Formula  Symmetry  Method  Result
Nb2ScMgN4  No. 10  r2SCAN  formation enthalpy -1.48 eV per atom
NaB(OH)4  P212121  r2SCAN + spin-orbit coupling  energy separation of the spin-split valence bands 1 meV; spin-orbit-induced spin splitting in the conduction band 0.00 meV
La3Ni3Si7  Amm2  r2SCAN  5d orbital population per La atom (occupied states) 2.4; DOS-weighted average of E − E_F over occupied La 5d states -3.07 eV; 4f orbital population per La atom (occupied states) 0.2; DOS-weighted average of E − E_F over occupied La 4f states -2.02 eV; 3d orbital population per Ni atom (occupied states) 8.9; DOS-weighted average of E − E_F over occupied Ni 3d states -2.53 eV
Sn3LaBa4O12  No. 229  r2SCAN  compression modulus 134 GPa
GaPd7P2  No. 139  r2SCAN  partial DOS of Pd 4d states at E_F per eV and Pd atom 0.28; partial DOS of Ga 4s states at E_F per eV and Ga atom 0.098; partial DOS of Ga 4p states at E_F per eV and Ga atom 0.17; partial DOS of P 3p states at E_F per eV and P atom 0.49
Mg23La6As  No. 225  r2SCAN  unscreened free-carrier plasma energy ħω_p 2.04 eV; lowest plasmon excitation energy 10.73 eV; plasmonic figure of merit −ε′/ε″ at 633 nm 0.74; solar absorptance α_s (opaque) 33 %; VLT (10 nm film) 27 %; mean interband ε″ (800–2500 nm) 52
Al2Mn3Si3  No. 2  r2SCAN  max. atomic-sphere spin moment m_s 1.83 μ_B
CoMnSeO6  C2/c  r2SCAN+U shifted to the HSE06 gap  principal refractive index at 589 nm (19° from a) 2.49; refractive index for 589 nm light polarised parallel to the b-axis 3.09; n at 589 nm along the indicatrix axis 23° from the crystallographic c axis 3.13